Calculated properties

According to HSE06, Ba4PdPt3Te4 (space group C2) has an alloy formation enthalpy from the I41md parent compounds BaPdTe and BaPtTe of 0.471 meV per atom.